Relaxed structures from a DFT study of these cases:
- an O vacancy with added 2 H near the interface of SiO2 on relaxed Si0.25Ge0.75(001)
- an O vacancy near the interface of SiO2 on relaxed Si0.25Ge0.75(001)

They can include metastable forms and reference structures, such as a clean host or a free molecule. Learned potentials proposed many of the starting structures, and made any amorphous part.

A periodic cell (Ge70H6O71Si66, charge +2), relaxed in r2SCAN:
213
Lattice="11.2212 0 0 0 11.2212 0 0.0683 0.5976 30.4881" pbc="T T T"
O 10.592 5.542 0.087
O 11.169 0.297 0.371
Ge 6.694 1.167 0.507
Ge 1.693 7.415 0.502
O 5.395 9.295 0.453
O 3.588 11.115 0.459
Si 4.814 4.822 0.739
Si 6.697 6.388 0.747
Si 0.994 1.473 0.828
Si 10.103 10.365 0.845
Si 9.644 4.486 0.883
Si 5.894 8.375 1.723
Si 2.783 0.366 1.84
Ge 5.69 2.926 1.936
Ge 2.924 5.807 1.893
Ge 8.36 0.179 2.043
Ge 0.117 8.631 1.975
Ge 11.062 3.028 2.106
Ge 8.333 5.74 2.33
Ge 4.2 1.589 3.342
Ge 1.472 4.388 3.339
Ge 4.321 7.257 3.299
Ge 7.067 9.808 3.333
Ge 1.603 10.01 3.328
Ge 9.886 7.253 3.432
Ge 9.733 1.583 3.525
Ge 7.038 4.176 3.594
Ge 5.609 11.288 4.7
Ge 0.058 0.118 4.755
Si 2.849 2.987 4.763
Ge 5.593 5.727 4.797
Ge 0.052 5.763 4.788
Si 2.936 8.606 4.759
Si 8.499 8.591 4.832
Si 8.46 2.923 4.998
Ge 1.463 1.571 6.143
Ge 1.5 7.198 6.132
Ge 7.023 1.463 6.197
Si 4.201 4.339 6.179
Si 9.886 4.357 6.214
Ge 7.091 7.141 6.154
Si 4.256 9.951 6.17
Si 9.88 9.955 6.179
Ge 5.66 8.563 7.546
Ge 5.613 2.931 7.558
Ge 0.054 2.956 7.577
Ge 2.847 5.745 7.569
Ge 8.489 5.737 7.594
Ge 0.055 8.566 7.566
Ge 8.485 11.314 7.588
Ge 2.871 11.352 7.557
Ge 4.235 1.546 9.022
Ge 9.869 1.54 8.995
Ge 1.469 4.327 9.01
Ge 7.078 4.295 8.992
Ge 4.254 7.161 8.982
Ge 9.871 7.163 9.02
Ge 1.483 9.937 9.008
Ge 7.082 9.912 9.008
Si 8.496 2.924 10.388
Si 2.871 2.962 10.406
Ge 0.035 5.702 10.422
Ge 5.64 5.715 10.381
Si 2.89 8.546 10.399
Si 8.468 8.549 10.404
Ge 0.048 11.338 10.415
Ge 5.664 11.331 10.411
Si 9.839 9.924 11.749
Ge 7.118 1.54 11.797
Ge 1.489 1.568 11.795
Si 4.244 4.329 11.772
Si 9.852 4.279 11.778
Ge 1.503 7.115 11.782
Ge 7.067 7.133 11.775
Si 4.267 9.915 11.77
Ge 5.672 2.989 13.147
Ge 8.457 5.663 13.147
Ge 11.22 8.512 13.089
Ge 0.045 2.956 13.218
Ge 2.892 5.677 13.239
Ge 5.635 8.529 13.195
Ge 2.921 11.338 13.15
Ge 8.517 11.309 13.209
Ge 1.418 9.915 14.44
Ge 9.882 7.037 14.534
Ge 4.356 1.549 14.569
Ge 7.113 9.865 14.614
Ge 9.886 1.541 14.652
Ge 1.487 4.278 14.714
Ge 7.039 4.359 14.662
Ge 4.237 7.144 14.675
Si 8.549 8.439 15.944
Si 2.739 8.561 15.913
Si 2.897 2.801 16.036
Si 8.436 2.925 15.991
Ge 0.113 11.304 16.006
Ge 5.769 11.327 16.007
Ge 0.096 5.796 16.105
Ge 5.677 5.813 16.175
Si 10.347 9.433 17.105
Ge 3.797 10.335 17.058
Si 2.07 0.81 17.174
Si 0.92 7.812 17.229
Si 4.254 4.253 17.341
Si 7.217 1.476 17.377
Ge 9.839 4.28 17.408
Si 7.235 7.206 17.515
O 8.35 0.682 18.324
H 10.684 3.329 18.27
O 3.231 5.067 18.416
Si 5.549 2.673 18.539
O 6.5 8.348 18.541
H 3.99 9.959 18.524
O 9.852 9.69 18.717
O 1.894 0.773 18.844
Si 8.627 5.745 18.88
O 1.127 7.743 18.917
O 4.383 1.625 19.026
H 9.729 7.853 19.373
Si 9.016 10.921 19.408
O 0.814 5.247 19.645
O 9.919 6.9 19.572
Si 2.937 1.619 19.748
Si 2.33 4.635 19.684
O 2.227 3.062 19.827
O 6.164 3.305 19.921
Si 6.573 9.127 19.929
Si 0.404 6.766 19.955
O 7.77 10.155 20.169
O 8.007 5.153 20.299
O 9.973 0.513 20.44
O 5.19 9.713 20.505
Si 6.684 4.415 20.927
H 6.443 6.951 20.863
O 5.591 5.665 20.998
O 2.974 5.189 21.054
O 6.926 7.84 21.054
O 3.238 1.116 21.239
O 3.91 7.602 21.33
O 0.561 7.163 21.489
Si 4.142 6.05 21.699
Si 4.35 9.091 21.769
Si 10.591 11.485 21.935
O 3.069 9.934 22.189
O 10.252 9.928 22.195
O 0.965 11.629 22.166
O 6.85 3.736 22.364
Si 2.557 11.473 22.409
Si 6.849 8.077 22.778
O 9.837 1.216 22.985
O 5.487 8.921 22.956
Si 0.48 6.887 23.097
O 8.165 8.821 23.165
O 4.17 5.802 23.281
O 6.829 6.576 23.284
O 11.046 5.45 23.394
Si 9.706 9.166 23.495
O 1.936 7.034 23.764
O 10.681 7.934 23.757
O 3.102 0.699 23.851
Si 6.54 3.148 23.862
O 5.156 2.333 23.983
O 7.67 2.064 24.219
Si 9.275 1.956 24.312
O 9.842 3.444 24.33
Si 3.197 6.322 24.494
Si 10.145 4.971 24.66
O 6.55 4.462 24.827
O 8.784 5.847 24.812
Si 7.182 5.951 24.766
O 9.611 10.045 24.797
Si 4.106 1.465 24.879
O 2.75 5.06 25.362
O 3.994 7.398 25.384
O 9.691 1.205 25.677
O 3.204 2.507 25.699
O 6.569 7.04 25.8
O 4.821 11.673 25.936
O 10.973 5.119 26.019
Si 10.171 10.918 26.01
O 0.567 10.835 26.07
Si 3.201 3.934 26.434
Si 5.184 7.642 26.471
O 5.202 9.22 26.824
O 4.644 4.278 27.056
Si 4.511 10.657 27.194
O 2.897 10.523 27.268
O 9.56 10.297 27.364
Si 1.404 11.078 27.453
O 2.178 3.882 27.649
Si 10.733 5.104 27.618
O 1.289 1.426 27.767
O 4.959 6.775 27.811
O 9.226 5.621 27.932
O 10.937 3.593 28.2
Si 5.228 5.22 28.231
O 6.796 4.831 28.301
O 0.593 6.133 28.254
Si 1.171 2.891 28.414
O 0.648 10.25 28.621
O 5.018 11.188 28.649
Si 10.312 9.765 28.703
O 10.361 8.17 28.886
Si 8.072 5.471 29.059
Si 0.201 7.092 29.511
O 4.526 4.988 29.662
O 7.54 6.864 29.741
H 7.455 2.316 29.754
O 9.515 10.406 29.942
O 1.592 2.818 29.96
O 8.662 4.495 30.23
Si 5.109 11.342 30.295
H 2.761 9.038 30.456

A periodic cell (Ge70H6O71Si66, charge +2), relaxed in r2SCAN:
213
Lattice="11.2212 0 0 0 11.2212 0 0.0683 0.5976 30.4881" pbc="T T T"
O 10.613 5.539 0.084
O 11.174 0.317 0.371
Ge 6.699 1.178 0.505
Ge 1.7 7.432 0.505
O 5.389 9.307 0.461
O 3.589 11.137 0.451
Si 4.822 4.834 0.729
Si 6.703 6.399 0.744
Si 0.99 1.494 0.849
Si 10.111 10.382 0.85
Si 9.657 4.496 0.888
Si 5.9 8.386 1.726
Si 2.788 0.384 1.839
Ge 5.696 2.941 1.931
Ge 2.932 5.819 1.889
Ge 8.365 0.194 2.045
Ge 0.125 8.649 1.978
Ge 11.061 3.043 2.13
Ge 8.343 5.758 2.326
Ge 4.206 1.608 3.341
Ge 1.48 4.407 3.344
Ge 4.327 7.269 3.299
Ge 7.072 9.824 3.333
Ge 1.611 10.028 3.329
Ge 9.892 7.271 3.433
Ge 9.731 1.596 3.537
Ge 7.045 4.194 3.59
Ge 5.616 11.307 4.7
Ge 0.065 0.136 4.758
Si 2.857 3.007 4.766
Ge 5.602 5.744 4.797
Ge 0.059 5.785 4.791
Si 2.944 8.624 4.759
Si 8.506 8.612 4.833
Si 8.461 2.943 5.002
Ge 1.469 1.592 6.145
Ge 1.505 7.22 6.134
Ge 7.026 1.483 6.2
Si 4.208 4.362 6.183
Si 9.89 4.378 6.215
Ge 7.098 7.162 6.154
Si 4.263 9.971 6.169
Si 9.887 9.976 6.181
Ge 5.667 8.586 7.546
Ge 2.878 0.152 7.558
Ge 0.06 2.979 7.578
Ge 5.619 2.952 7.561
Ge 2.853 5.771 7.572
Ge 8.495 5.759 7.595
Ge 0.062 8.589 7.568
Ge 8.494 11.339 7.588
Ge 4.24 1.569 9.023
Ge 9.875 1.566 9
Ge 7.083 4.318 8.992
Ge 1.474 4.352 9.01
Ge 4.259 7.191 8.986
Ge 9.878 7.186 9.018
Ge 7.091 9.937 9.005
Ge 1.49 9.962 9.01
Si 2.876 2.987 10.404
Si 8.503 2.955 10.393
Ge 0.044 5.731 10.422
Ge 5.64 5.736 10.38
Si 2.898 8.579 10.407
Si 8.475 8.573 10.399
Ge 0.058 11.364 10.417
Ge 5.674 11.356 10.409
Si 9.848 9.945 11.743
Ge 1.499 1.598 11.797
Ge 7.122 1.569 11.796
Si 9.861 4.314 11.782
Si 4.239 4.356 11.776
Ge 1.513 7.141 11.784
Ge 7.068 7.156 11.764
Si 4.279 9.954 11.778
Ge 5.672 3.021 13.147
Ge 8.461 5.705 13.145
Ge 11.234 8.539 13.088
Ge 0.06 2.991 13.216
Ge 5.635 8.541 13.187
Ge 8.526 11.334 13.193
Ge 2.94 11.386 13.166
Ge 2.891 5.704 13.254
Ge 1.442 9.945 14.43
Ge 9.886 7.074 14.531
Ge 4.365 1.613 14.612
Ge 9.9 1.566 14.627
Ge 7.122 9.877 14.579
Ge 1.471 4.322 14.742
Ge 7.036 4.396 14.652
Ge 4.237 7.171 14.691
Si 8.432 2.939 15.948
Si 8.567 8.494 15.927
Si 2.721 8.576 15.927
Ge 0.14 11.339 15.973
Ge 5.775 11.314 15.982
Si 2.887 2.878 16.109
Ge 0.044 5.811 16.131
Ge 5.703 5.866 16.193
Si 10.359 9.497 17.098
Ge 3.805 10.35 17.056
Si 2.087 0.842 17.176
Si 0.878 7.839 17.234
Si 7.243 1.456 17.309
Ge 9.788 4.246 17.427
Si 4.342 4.272 17.409
Si 7.318 7.22 17.494
H 10.687 3.29 18.227
O 8.395 0.808 18.323
Si 5.627 2.631 18.483
O 6.578 8.339 18.542
H 4.024 10.003 18.528
O 9.944 9.886 18.663
O 1.944 0.796 18.847
O 3.601 5.019 18.838
Si 8.708 5.819 18.893
O 1.061 7.755 18.901
O 4.439 1.706 19.137
Si 9.062 11.022 19.385
O 0.888 5.265 19.501
O 9.901 6.7 19.615
Si 2.962 1.622 19.787
O 6.453 3.285 19.764
Si 2.318 4.623 19.82
O 2.222 3.051 19.915
H 4.706 5.231 19.898
Si 0.282 6.739 19.882
Si 6.681 9.129 19.914
O 7.792 10.25 20.104
O 7.78 5.464 20.345
O 9.986 0.592 20.471
O 5.269 9.629 20.511
O 5.211 5.332 20.817
H 7.426 6.952 20.757
Si 6.664 4.386 20.87
O 7.12 7.88 21.06
O 3.221 1.069 21.268
O 2.725 5.195 21.287
O 3.939 7.538 21.343
O 0.557 7.105 21.429
Si 3.971 6.017 21.822
Si 4.416 9.031 21.764
Si 10.581 11.468 21.95
O 3.151 9.881 22.205
O 10.066 9.955 22.188
O 0.968 11.453 22.179
O 6.745 3.739 22.312
Si 2.563 11.393 22.424
Si 6.907 7.99 22.765
O 5.55 8.835 22.939
O 9.956 1.265 23.024
Si 0.478 6.866 23.024
O 6.826 6.444 23.148
O 10.989 5.464 23.372
O 4.219 5.782 23.371
O 8.184 8.651 23.372
Si 9.71 9.147 23.525
O 1.953 6.952 23.687
O 10.783 7.986 23.72
Si 6.521 3.104 23.819
O 3.082 0.654 23.869
O 5.143 2.289 23.961
O 7.679 2.03 24.095
Si 9.281 1.967 24.311
O 9.784 3.476 24.389
Si 3.163 6.307 24.54
Si 10.116 5.007 24.663
Si 7.151 5.912 24.69
O 6.568 4.407 24.792
O 8.752 5.882 24.806
O 9.665 10.058 24.805
Si 4.093 1.436 24.878
O 2.723 5.038 25.391
O 3.898 7.421 25.427
O 9.633 1.216 25.694
O 3.211 2.497 25.697
O 6.48 7.029 25.654
O 4.825 11.665 25.937
O 10.967 5.181 26.004
Si 10.171 10.946 26.026
O 0.568 10.907 26.094
Si 5.16 7.644 26.438
Si 3.219 3.915 26.45
O 5.204 9.216 26.806
O 4.673 4.279 27.034
Si 4.513 10.65 27.196
O 2.898 10.521 27.27
O 9.566 10.304 27.374
Si 1.413 11.095 27.477
Si 10.748 5.129 27.607
O 2.228 3.878 27.688
O 1.332 1.436 27.828
O 5.01 6.772 27.781
O 9.242 5.635 27.937
O 10.964 3.61 28.162
Si 5.259 5.218 28.217
O 6.823 4.822 28.293
O 0.612 6.149 28.25
Si 1.189 2.912 28.44
O 0.654 10.25 28.628
O 5.024 11.181 28.649
Si 10.316 9.77 28.712
O 10.364 8.175 28.895
Si 8.088 5.473 29.062
Si 0.214 7.102 29.515
O 4.548 5.003 29.645
H 7.457 2.323 29.748
O 7.544 6.864 29.737
O 9.522 10.416 29.949
O 1.571 2.874 29.994
O 8.679 4.5 30.233
Si 5.112 11.352 30.296
H 2.767 9.053 30.453

A periodic cell (Ge70H6O71Si66, charge +2), relaxed in r2SCAN:
213
Lattice="11.2212 0 0 0 11.2212 0 0.0683 0.5976 30.4881" pbc="T T T"
O 10.613 5.555 0.096
O 11.162 0.308 0.368
Ge 1.692 7.413 0.431
O 5.4 9.286 0.436
O 3.601 11.108 0.437
Ge 6.696 1.157 0.47
Si 4.816 4.801 0.687
Si 6.716 6.361 0.697
Si 0.996 1.479 0.808
Si 10.104 10.359 0.803
Si 9.669 4.479 0.855
Si 5.908 8.362 1.688
Si 2.794 0.356 1.81
Ge 2.92 5.805 1.84
Ge 5.694 2.92 1.911
Ge 0.127 8.62 1.937
Ge 8.359 0.183 2.016
Ge 11.069 3.032 2.108
Ge 8.344 5.733 2.303
Ge 4.309 7.254 3.248
Ge 4.199 1.597 3.309
Ge 1.48 4.402 3.304
Ge 7.075 9.809 3.296
Ge 1.597 10.007 3.285
Ge 9.884 7.258 3.388
Ge 9.722 1.589 3.493
Ge 7.037 4.181 3.555
Ge 0.06 0.124 4.735
Si 2.852 2.999 4.746
Si 2.934 8.606 4.736
Ge 5.611 11.296 4.682
Ge 0.052 5.775 4.77
Ge 5.586 5.75 4.772
Si 8.495 8.599 4.813
Si 8.447 2.93 4.988
Ge 1.459 1.585 6.11
Si 4.203 4.354 6.146
Ge 1.495 7.211 6.104
Ge 7.084 7.155 6.123
Si 4.25 9.96 6.133
Si 9.878 9.966 6.144
Ge 7.014 1.472 6.176
Si 9.879 4.37 6.18
Ge 5.653 8.578 7.542
Ge 2.866 11.366 7.545
Ge 0.051 2.969 7.568
Ge 5.603 2.951 7.561
Ge 2.848 5.761 7.566
Ge 8.476 5.755 7.581
Ge 0.049 8.584 7.563
Ge 8.485 11.324 7.584
Ge 4.219 1.562 9.005
Ge 9.858 1.564 8.977
Ge 1.463 4.345 8.989
Ge 7.065 4.326 8.972
Ge 4.243 7.185 8.966
Ge 9.854 7.183 8.994
Ge 7.069 9.936 8.988
Ge 1.472 9.963 8.988
Si 2.857 2.979 10.416
Si 8.484 2.958 10.386
Ge 0.025 5.73 10.413
Ge 5.626 5.742 10.397
Si 2.873 8.574 10.401
Si 8.449 8.569 10.405
Ge 0.044 11.368 10.423
Ge 5.654 11.358 10.416
Si 9.823 9.95 11.729
Ge 1.474 1.597 11.808
Ge 7.093 1.59 11.778
Si 9.843 4.316 11.766
Si 4.223 4.354 11.774
Ge 1.485 7.139 11.762
Ge 7.042 7.171 11.777
Si 4.251 9.945 11.759
Ge 8.445 5.706 13.148
Ge 11.203 8.531 13.089
Ge 0.031 3.004 13.24
Ge 5.665 3.031 13.175
Ge 2.852 5.703 13.244
Ge 5.591 8.556 13.217
Ge 2.923 11.372 13.175
Ge 8.497 11.36 13.18
Ge 1.413 9.929 14.424
Ge 9.851 7.082 14.538
Ge 4.343 1.6 14.603
Ge 9.847 1.585 14.636
Ge 7.085 9.936 14.566
Ge 7.028 4.43 14.672
Ge 4.173 7.162 14.687
Ge 1.449 4.343 14.755
Si 8.513 8.537 15.881
Si 2.668 8.569 15.948
Ge 0.092 11.331 15.939
Si 8.429 2.995 15.998
Ge 5.759 11.357 16.026
Si 2.888 2.87 16.075
Ge 11.219 5.815 16.16
Ge 5.644 5.873 16.168
Ge 3.769 10.351 17.049
Si 2.034 0.842 17.128
Si 10.3 9.507 17.083
Si 0.803 7.839 17.267
Si 7.23 1.535 17.378
Si 4.326 4.269 17.405
Si 7.195 7.323 17.404
Ge 9.932 4.151 17.487
H 11.033 3.075 17.673
H 8.06 6.344 18.104
O 8.457 0.885 18.276
O 3.448 5.103 18.549
O 6.585 8.394 18.5
H 3.987 9.982 18.511
Si 5.522 2.591 18.588
O 9.885 9.903 18.623
O 1.814 0.781 18.777
O 4.321 1.507 18.888
O 0.915 7.777 18.921
Si 9.019 11.047 19.374
O 1.02 5.288 19.557
Si 2.908 1.563 19.691
O 2.314 3.048 19.745
Si 2.467 4.629 19.756
Si 9.45 4.829 19.772
O 9.993 6.381 19.908
Si 0.361 6.705 20.001
Si 6.699 9.081 19.967
O 7.704 10.346 20.006
O 5.993 3.07 20.059
O 7.914 4.816 20.272
O 9.984 0.584 20.446
O 5.231 9.596 20.457
H 10.207 3.913 20.649
Si 6.601 4.232 20.991
O 7.213 7.979 21.044
O 5.537 5.434 21.077
O 3.163 1.021 21.169
O 2.974 5.056 21.217
O 3.898 7.485 21.287
O 0.745 7.157 21.496
Si 4.417 8.955 21.718
Si 4.181 5.966 21.753
Si 10.56 11.435 21.93
O 10.017 9.93 22.145
O 3.154 9.841 22.166
O 0.948 11.41 22.174
O 6.893 3.534 22.406
Si 2.559 11.34 22.361
Si 6.945 7.967 22.643
O 5.526 8.737 22.907
O 9.91 1.225 23.001
Si 0.526 6.914 23.079
O 6.914 6.45 23.183
O 11.048 5.487 23.372
O 4.213 5.835 23.36
O 8.124 8.683 23.443
Si 9.652 9.141 23.497
O 10.738 7.99 23.706
O 3.097 0.651 23.792
Si 6.588 3.047 23.916
O 1.932 7.03 23.851
O 5.194 2.248 24.046
Si 9.333 1.949 24.322
O 7.72 1.975 24.337
O 9.829 3.462 24.289
Si 3.203 6.319 24.531
Si 10.152 4.983 24.622
Si 7.202 5.906 24.684
Si 4.085 1.387 24.847
O 6.608 4.399 24.831
O 9.717 10.098 24.76
O 8.807 5.849 24.857
O 2.772 5.021 25.374
O 3.941 7.387 25.487
O 9.844 1.247 25.694
O 3.19 2.435 25.688
O 6.546 6.97 25.733
O 4.763 11.579 25.922
O 11.003 5.076 25.989
Si 10.258 10.935 25.983
O 0.65 10.802 26.118
Si 3.225 3.872 26.399
Si 5.217 7.591 26.456
O 5.262 9.161 26.874
O 4.673 4.197 27.042
Si 4.533 10.582 27.189
O 9.606 10.315 27.337
O 2.932 10.415 27.385
Si 1.454 11.019 27.508
O 2.223 3.838 27.646
Si 10.758 5.05 27.571
O 5.038 6.717 27.817
O 1.368 1.363 27.863
O 9.256 5.567 27.927
O 10.972 3.548 28.182
Si 5.254 5.155 28.193
O 0.598 6.091 28.242
O 6.815 4.739 28.331
Si 1.212 2.862 28.404
O 5.065 11.179 28.63
Si 10.314 9.749 28.669
O 0.657 10.207 28.672
O 10.338 8.149 28.862
Si 8.093 5.416 29.029
Si 0.187 7.073 29.459
O 4.535 4.937 29.635
H 7.461 2.328 29.733
O 7.569 6.819 29.715
O 9.509 10.383 29.922
O 1.596 2.854 29.975
O 8.692 4.468 30.23
Si 5.118 11.327 30.255
H 2.777 9.039 30.431

A periodic cell (Ge70H6O71Si66, charge +2), relaxed in r2SCAN:
213
Lattice="11.2212 0 0 0 11.2212 0 0.0683 0.5976 30.4881" pbc="T T T"
O 10.613 5.546 0.081
O 11.154 0.327 0.36
Ge 1.685 7.419 0.405
O 3.599 11.124 0.433
Ge 6.699 1.161 0.473
O 5.385 9.289 0.469
Si 4.811 4.786 0.681
Si 6.705 6.355 0.677
Si 0.993 1.492 0.81
Si 9.664 4.48 0.844
Si 10.102 10.375 0.803
Si 5.916 8.354 1.699
Si 2.795 0.371 1.806
Ge 2.92 5.816 1.821
Ge 5.705 2.927 1.916
Ge 0.136 8.635 1.921
Ge 8.364 0.199 2.02
Ge 11.067 3.046 2.107
Ge 8.345 5.749 2.284
Ge 4.311 7.258 3.241
Ge 4.204 1.61 3.305
Ge 1.485 4.42 3.291
Ge 7.084 9.819 3.292
Ge 1.604 10.02 3.276
Ge 9.889 7.276 3.37
Ge 9.726 1.607 3.495
Ge 7.048 4.2 3.549
Ge 0.076 0.145 4.726
Ge 5.623 0.093 4.673
Si 2.863 3.024 4.733
Si 2.948 8.625 4.726
Ge 0.062 5.8 4.755
Ge 5.599 5.769 4.765
Si 8.512 8.622 4.802
Si 8.46 2.957 4.986
Ge 1.473 1.613 6.097
Si 4.214 4.379 6.135
Ge 1.505 7.236 6.09
Ge 7.098 7.186 6.107
Si 4.264 9.984 6.123
Si 9.893 9.993 6.133
Ge 7.025 1.498 6.166
Si 9.893 4.402 6.17
Ge 2.887 0.179 7.53
Ge 5.62 2.984 7.548
Ge 0.067 8.617 7.55
Ge 5.674 8.611 7.529
Ge 0.073 3.005 7.553
Ge 2.864 5.792 7.553
Ge 8.496 5.798 7.565
Ge 8.505 11.358 7.57
Ge 7.08 4.377 8.946
Ge 4.26 7.222 8.948
Ge 4.237 1.601 8.993
Ge 9.878 1.605 8.959
Ge 1.48 4.383 8.98
Ge 9.875 7.224 8.986
Ge 1.491 10.001 8.967
Ge 7.091 9.973 8.975
Si 8.514 3.025 10.35
Si 2.88 3.022 10.406
Ge 0.053 5.777 10.405
Ge 5.643 5.784 10.38
Si 2.895 8.616 10.377
Si 8.474 8.614 10.396
Ge 0.072 11.413 10.4
Ge 5.682 11.403 10.398
Ge 7.12 1.672 11.727
Si 4.27 9.99 11.73
Si 9.856 10.004 11.712
Ge 1.497 1.641 11.794
Si 4.238 4.407 11.765
Si 9.868 4.368 11.755
Ge 1.517 7.188 11.752
Ge 7.063 7.212 11.757
Ge 5.694 3.086 13.147
Ge 8.467 5.756 13.138
Ge 11.238 8.582 13.075
Ge 8.547 11.476 13.115
Ge 0.069 3.061 13.226
Ge 5.612 8.606 13.182
Ge 2.951 11.415 13.154
Ge 2.878 5.76 13.252
Ge 1.453 9.975 14.417
Ge 7.102 10.07 14.434
Ge 9.87 7.146 14.52
Ge 4.37 1.655 14.569
Ge 9.897 1.651 14.635
Ge 7.053 4.465 14.659
Ge 4.216 7.218 14.69
Ge 1.465 4.395 14.767
Si 8.55 8.739 15.731
Ge 0.163 11.402 15.935
Si 8.455 3.038 15.998
Si 2.692 8.609 15.954
Ge 5.794 11.406 15.966
Si 2.947 2.928 16.061
Ge 11.196 5.844 16.175
Ge 5.702 5.926 16.166
Si 10.341 9.575 17.04
Ge 3.832 10.391 17.022
Si 2.119 0.896 17.128
Si 7.329 7.455 17.207
Si 7.239 1.558 17.342
Si 0.81 7.864 17.261
Si 4.336 4.347 17.424
H 8.51 6.582 17.466
Ge 9.814 4.275 17.57
H 10.845 3.227 18.035
O 8.427 0.904 18.295
O 3.326 5.148 18.48
O 6.815 8.334 18.499
H 4.098 10.055 18.485
Si 5.607 2.693 18.581
O 9.906 9.949 18.576
O 1.933 0.8 18.776
O 0.911 7.763 18.911
O 4.417 1.666 19.055
H 7.47 5.963 19.089
Si 9.045 11.07 19.367
Si 8.782 5.427 19.492
O 0.913 5.281 19.637
Si 2.944 1.637 19.736
O 2.258 3.084 19.736
Si 2.397 4.669 19.734
O 9.884 6.582 19.843
O 6.426 3.183 19.883
Si 0.275 6.73 19.993
Si 6.819 9.03 19.964
O 7.779 10.323 20.041
O 10.027 0.57 20.448
O 5.324 9.522 20.392
O 8.324 4.654 20.864
Si 6.783 4.167 21.108
O 3.042 5.074 21.143
O 5.661 5.34 21.078
O 7.302 7.94 21.074
O 3.141 1.087 21.221
O 4.035 7.439 21.288
O 0.66 7.177 21.488
Si 4.29 5.904 21.718
Si 4.505 8.936 21.677
Si 10.578 11.402 21.938
O 3.231 9.837 22.068
O 10.015 9.904 22.162
O 0.967 11.335 22.181
Si 2.582 11.304 22.352
O 6.729 3.323 22.454
Si 6.997 7.947 22.67
O 5.602 8.774 22.888
O 9.933 1.198 23.009
Si 0.532 6.898 23.075
O 6.893 6.432 23.215
O 4.261 5.736 23.324
O 11.029 5.487 23.37
O 8.187 8.608 23.497
Si 9.698 9.123 23.532
O 3.105 0.556 23.81
O 1.977 6.938 23.778
O 10.823 8.01 23.765
Si 6.57 2.955 24.007
O 5.181 2.175 24.201
Si 9.351 1.923 24.329
O 9.798 3.451 24.258
O 7.736 1.91 24.401
Si 3.239 6.23 24.479
Si 10.141 4.963 24.613
Si 7.202 5.87 24.708
O 6.633 4.353 24.849
O 9.739 10.107 24.775
Si 4.042 1.292 24.91
O 8.806 5.837 24.869
O 2.817 4.933 25.334
O 3.956 7.317 25.434
O 9.91 1.255 25.701
O 3.115 2.331 25.73
O 6.545 6.915 25.775
O 10.995 5.026 25.982
Si 10.284 10.936 26.004
O 4.715 11.476 25.97
O 0.67 10.774 26.167
Si 3.208 3.793 26.395
Si 5.188 7.514 26.462
O 5.213 9.071 26.928
O 4.66 4.071 27.061
Si 4.509 10.502 27.249
O 9.599 10.33 27.35
O 2.912 10.362 27.493
O 2.187 3.831 27.626
Si 10.742 5.031 27.563
Si 1.446 10.997 27.572
O 4.964 6.613 27.796
O 1.359 1.345 27.914
O 9.236 5.545 27.91
O 10.954 3.539 28.201
Si 5.229 5.065 28.191
O 0.57 6.095 28.218
O 6.802 4.698 28.324
Si 1.197 2.858 28.417
Si 10.281 9.748 28.688
O 0.625 10.198 28.725
O 5.085 11.133 28.655
O 10.302 8.145 28.865
Si 8.075 5.396 29.014
Si 0.168 7.073 29.441
O 4.53 4.865 29.647
H 7.456 2.323 29.728
O 7.544 6.803 29.688
O 9.478 10.386 29.94
O 1.596 2.878 29.985
O 8.681 4.465 30.226
Si 5.121 11.323 30.273
H 2.773 9.038 30.399
